First-principles data

1. Bi2Te2BrCl (P3m1): r2SCAN shifted to the HSE06 gap+SOC refractive index at long wavelengths 3.35, electronic permittivity 11.2, refractive index at 589 nm 3.58, birefringence at long wavelengths 0.605, birefringence at 589 nm 0.380, onset of direct absorption at 1 per μm 0.88 eV
2. CsZnPO4 (Pna21): r2SCAN shifted to the HSE06 gap refractive index at long wavelengths 1.60, electronic permittivity 2.57, refractive index at 589 nm 1.61, birefringence at long wavelengths 0.005, birefringence at 589 nm 0.005, Abbe number 69
3. hexagonal LaYH₂Cl₄ (P6̄m2): r2SCAN+rVV10 shifted to the HSE06 gap refractive index at long wavelengths 1.93, electronic permittivity 3.71, refractive index at 589 nm 1.97, birefringence at long wavelengths 0.123, birefringence at 589 nm 0.137, Abbe number 32
4. SrZnPBr (R-3m): r2SCAN+rVV10 shifted to the HSE06 gap refractive index at long wavelengths 2.44, electronic permittivity 5.95, refractive index at 589 nm 2.66, birefringence at long wavelengths 0.122, birefringence at 589 nm 0.222, onset of direct absorption at 1 per μm 2.62 eV
5. Ge2ClF4 (P1): r2SCAN shifted to the HSE06 gap refractive index at long wavelengths 1.68, electronic permittivity 2.82, refractive index at 589 nm 1.71, birefringence at long wavelengths 0.061, birefringence at 589 nm 0.070, Abbe number 29
6. TlCd2NpO6 (R3): r2SCAN shifted to the HSE06 gap refractive index at long wavelengths 2.36, electronic permittivity 5.55, refractive index at 589 nm 2.48, birefringence at long wavelengths 0.030, birefringence at 589 nm 0.178, onset of direct absorption at 1 per μm 2.00 eV
7. trigonal RbTbMo₂O₈ (rubidium terbium molybdenum oxide) (P3̄m1): r2SCAN shifted to the HSE06 gap refractive index at long wavelengths 1.78, electronic permittivity 3.17, refractive index at 589 nm 1.82, birefringence at long wavelengths 0.042, birefringence at 589 nm 0.043, Abbe number 31
8. orthorhombic RbSrCrF₆ (rubidium strontium chromium fluoride) (Imma): r2SCAN+U shifted to the HSE06 gap refractive index at long wavelengths 1.46, electronic permittivity 2.13, refractive index at 589 nm 1.47, birefringence at long wavelengths 0.028, birefringence at 589 nm 0.028, Abbe number 78
9. Cs2RbMgBr5 (Immm): r2SCAN+rVV10 shifted to the HSE06 gap refractive index at long wavelengths 1.69, electronic permittivity 2.85, refractive index at 589 nm 1.72, birefringence at long wavelengths 0.020, birefringence at 589 nm 0.022, Abbe number 37
10. monoclinic SrSAt (C2/m): r2SCAN shifted to the HSE06 gap+SOC refractive index at long wavelengths 2.14, electronic permittivity 4.58, refractive index at 589 nm 2.28, birefringence at long wavelengths 0.355, birefringence at 589 nm 0.531, Abbe number 8.5
11. rhombohedral Li₂Mg₃GeSi (R3m): r2SCAN shifted to the HSE06 gap refractive index at long wavelengths 3.77, electronic permittivity 14.2, refractive index at 589 nm 4.76, birefringence at long wavelengths 0.067, birefringence at 589 nm 0.184, onset of direct absorption at 1 per μm 1.29 eV
12. triclinic NiW₃(PO₄)₆ (P1): r2SCAN+U shifted to the HSE06 gap refractive index at long wavelengths 1.96, electronic permittivity 3.84, refractive index at 589 nm 2.00, birefringence at long wavelengths 0.062, birefringence at 589 nm 0.101, onset of direct absorption at 1 per μm 1.27 eV
13. monoclinic Sr₇Mn₄O₁₅ (strontium manganese oxide) (P2₁/c): r2SCAN+U shifted to the HSE06 gap refractive index at long wavelengths 2.11, electronic permittivity 4.44, refractive index at 589 nm 2.19, birefringence at long wavelengths 0.062, birefringence at 589 nm 0.073, Abbe number 18
14. monoclinic Cs₄Pr₆OsI₁₃ (cesium praseodymium osmium iodide) (C2/m): r2SCAN+rVV10 shifted to the HSE06 gap refractive index at long wavelengths 2.52, electronic permittivity 6.35, refractive index at 589 nm 2.47, birefringence at long wavelengths 0.284, birefringence at 589 nm 0.109, onset of direct absorption at 1 per μm 0.55 eV
15. Sr2Sn(OH)8 (P21/c): r2SCAN shifted to the HSE06 gap refractive index at long wavelengths 1.64, electronic permittivity 2.69, refractive index at 589 nm 1.65, birefringence at long wavelengths 0.016, birefringence at 589 nm 0.016, Abbe number 62
16. monoclinic ordered RbBr₀.₂Cl₀.₈ (C2/m): r2SCAN+rVV10 shifted to the HSE06 gap refractive index at long wavelengths 1.56, electronic permittivity 2.43, refractive index at 589 nm 1.58, birefringence at long wavelengths 0.001, birefringence at 589 nm 0.001, Abbe number 47
17. cubic PtSbAs (P2₁3): r2SCAN shifted to the HSE06 gap refractive index at long wavelengths 5.11, electronic permittivity 26.1, refractive index at 589 nm 5.42, onset of direct absorption at 1 per μm 0.80 eV, calculated onset above band gap 0.45 eV, onset of direct absorption at 10 per μm 1.11 eV
18. trigonal Ba₃UZr₂O₉ (barium uranium zirconium oxide) (P3̄m1): r2SCAN+U shifted to the HSE06 gap refractive index at long wavelengths 2.08, electronic permittivity 4.33, refractive index at 589 nm 2.14, birefringence at long wavelengths 0.013, birefringence at 589 nm 0.037, onset of direct absorption at 1 per μm 1.83 eV
19. orthorhombic YCuS₂ (yttrium copper sulfide) (P2₁2₁2₁): r2SCAN shifted to the HSE06 gap refractive index at long wavelengths 2.66, electronic permittivity 7.09, refractive index at 589 nm 2.94, birefringence at long wavelengths 0.154, birefringence at 589 nm 0.217, onset of direct absorption at 1 per μm 2.52 eV
20. K2LiUBr6 (Fm-3m): r2SCAN+U shifted to the HSE06 gap refractive index at long wavelengths 1.78, electronic permittivity 3.16, refractive index at 589 nm 1.84, onset of direct absorption at 1 per μm 2.90 eV, calculated onset above band gap 0.30 eV, onset of direct absorption at 10 per μm 3.00 eV
21. monoclinic intermetallic NbVCo₂Sn₂ (Pm): r2SCAN shifted to the HSE06 gap refractive index at long wavelengths 4.69, electronic permittivity 22.0, refractive index at 589 nm 7.67, birefringence at long wavelengths 0.013, birefringence at 589 nm 0.568, onset of direct absorption at 1 per μm 1.69 eV
22. orthorhombic CsMnZrF₇ (cesium manganese zirconium fluoride) (Cmcm): r2SCAN+U shifted to the HSE06 gap refractive index at long wavelengths 1.53, electronic permittivity 2.34, refractive index at 589 nm 1.54, birefringence at long wavelengths 0.010, birefringence at 589 nm 0.010, Abbe number 75
23. monoclinic Na₃H₂F (C2/c): r2SCAN shifted to the HSE06 gap refractive index at long wavelengths 1.53, electronic permittivity 2.35, refractive index at 589 nm 1.56, birefringence at long wavelengths 0.011, birefringence at 589 nm 0.013, Abbe number 26
24. orthorhombic LiH₂SI (Pmma): r2SCAN+rVV10 shifted to the HSE06 gap refractive index at long wavelengths 1.90, electronic permittivity 3.62, refractive index at 589 nm 1.95, birefringence at long wavelengths 0.187, birefringence at 589 nm 0.215, Abbe number 25
25. monoclinic C₈H₁₆O₅Sn (C2/c): r2SCAN+rVV10 shifted to the HSE06 gap refractive index at long wavelengths 1.62, electronic permittivity 2.63, refractive index at 589 nm 1.64, birefringence at long wavelengths 0.085, birefringence at 589 nm 0.093, Abbe number 48
26. monoclinic H₂SO₄ (sulfuric acid) (C2/c): r2SCAN+rVV10 shifted to the HSE06 gap refractive index at long wavelengths 1.54, electronic permittivity 2.36, refractive index at 589 nm 1.55, birefringence at long wavelengths 0.105, birefringence at 589 nm 0.108, Abbe number 91
27. orthorhombic Pb₂OClF (Cmme): r2SCAN shifted to the HSE06 gap refractive index at long wavelengths 2.11, electronic permittivity 4.45, refractive index at 589 nm 2.18, birefringence at long wavelengths 0.027, birefringence at 589 nm 0.033, Abbe number 21
28. orthorhombic CsPbCrF₆ (cesium lead chromium fluoride) (Imma): r2SCAN+U shifted to the HSE06 gap refractive index at long wavelengths 1.60, electronic permittivity 2.55, refractive index at 589 nm 1.61, birefringence at long wavelengths 0.031, birefringence at 589 nm 0.034, Abbe number 51
29. monoclinic C₁₆H₁₂B₂Mn₂O₆ (P2₁/c): r2SCAN+rVV10 shifted to the HSE06 gap refractive index at long wavelengths 1.86, electronic permittivity 3.48, refractive index at 589 nm 1.92, birefringence at long wavelengths 0.080, birefringence at 589 nm 0.103, Abbe number 23
30. triclinic Rb(O₂)F₂ (P1̄): r2SCAN+rVV10 shifted to the HSE06 gap refractive index at long wavelengths 1.98, electronic permittivity 3.92, birefringence at long wavelengths 1.338, birefringence at 589 nm 3.050, onset of direct absorption at 1 per μm 2.36 eV, calculated onset above band gap 0.04 eV
31. trigonal KMnScF₆ (potassium manganese scandium fluoride) (P3̄1c): r2SCAN+U shifted to the HSE06 gap refractive index at long wavelengths 1.42, electronic permittivity 2.02, refractive index at 589 nm 1.43, birefringence at long wavelengths 0.024, birefringence at 589 nm 0.025, Abbe number 75
32. orthorhombic RbK₂Br₃ (rubidium potassium bromide) (Immm): r2SCAN+rVV10 shifted to the HSE06 gap refractive index at long wavelengths 1.61, electronic permittivity 2.58, refractive index at 589 nm 1.63, birefringence at long wavelengths 0.001, birefringence at 589 nm 0.001, Abbe number 39